1. SrSnS2 (Cm): DFT-HSE06 average S-site bond length (6 nearest neighbors) 3.006 Å
2. Mg2GeSiN4 (I-4): DFT (LDA) calculated bandgap 3.67 eV
3. MgBe2ZnS4 (P-42m), +2% biaxial strain in the (001) plane: SOGGA (remark: without LO-TO splitting) highest Γ-point phonon frequency 545 cm^-1
4. CaGeF4 (Amm2): DFT-PBEsol Debye temperature (elastic) 380.4 K
5. BeZnGe2As4 (I-4): DFT-PBEsol lowest optical-branch frequency at the BZ center (negative for an imaginary mode) 80.92 cm^-1, Tr(κL)/3 at 300 K 24.42 W/m-K, lattice thermal conductivity κ⊥ (normal to c) at 300 K 25.13 W/m-K, c-axis κ_lat at 300 K 23.01 W/m-K, average κL at 300 K (isotopically pure) 25.49 W/m-K
6. AgHS (Aem2), +0.75% biaxial strain in the (100) plane: r2SCAN+D3(BJ) strain energy per atom 0.054 meV atom⁻¹, direction-averaged in-plane stress σip (positive for tension) 0.070 GPa
7. Mo2CGe (R3m): DFT-r2SCAN E_f -0.04 eV/atom
8. RbCsMgCl4 (I4mm): DFT-PBEsol average volume per atom 29.5 Å³/atom
9. Ga4NP3 (R3m): PET-OMAD-S (machine-learned potential) (remark: without LO-TO splitting) highest Γ-point phonon frequency 568 cm^-1
10. Hg4SSe3 (Cm): MACE-MPA-0 (machine-learned potential) (remark: without LO-TO splitting) highest Γ-point phonon frequency 222 cm^-1
11. HgZn3STe3 (P3m1): Stillinger-Weber (force field) average volume per atom 27.1 Å³/atom
12. Mg4Si3GeN8 (P1), +1.2% uniaxial strain along [010]: DFT-r2SCAN lattice parameter along the a axis 5.023 Å, cell length b 5.391 Å, c 6.461 Å, ρ 3.475 g/cm3, mean NN distance 1.832 Å, shortest Si nearest-neighbour distance 1.736 Å